1. Ga2CuPdCa in I-4m2: DFT (r2SCAN) cell volume per atom 18.4 Å3/atom